{"compound": "H-decorated V_O near the interface between Al2O3 and GaN(0001)", "system": "1.1 Å into amorphous Al2O3 from interface 1 (Ga face, (0001), of GaN)", "method": "r²SCAN", "remark": "one site in one model; shallow levels aren't counted; the passivant doesn't stay bonded at the defect; includes a wider rearrangement of the stack", "most stable defect charge state with the Fermi energy at the valence-band maximum of GaN [e]": 3, "stable charge state for the Fermi level at the GaN conduction band minimum [e]": 1}
{"compound": "interfacial N dangling bond backed by two Si and one Ga, with F added, in Si3N4 on the polar faces of GaN", "system": "1.3 Å into amorphous Si3N4 from interface 1 (Ga face, (0001), of GaN)", "method": "HISS", "remark": "one site in one model; shallow levels aren't counted; a lower structure may be missing; the passivant also bonds to other atoms; the passivant doesn't stay bonded at the defect; the defect moves or rebonds away from this site", "most stable defect charge state with the Fermi energy at the valence-band maximum of GaN [e]": 0.00, "stable charge state for the Fermi level at the GaN conduction band minimum [e]": -2}